compound & space group & case & functional & remark & axial ⁹¹Zr hyperfine coupling b (A∥ = a + 2b) [MHz] \\
\hline
monoclinic ZrO2 & P21/c & N on O's site next to Sr on Zr's site, charge +2, spin 1/2, on the O site with 3 Zr at a mean 2.09 Å, about C1 symmetry, nucleus: Zr with 6 O at 2.07 to 2.20 Å and 1 N at 2.41 Å, 2.41 Å from the atom with the most spin & PBEsol on HSE06 geometries & the isotropic part lacks core polarization & 0.52 \\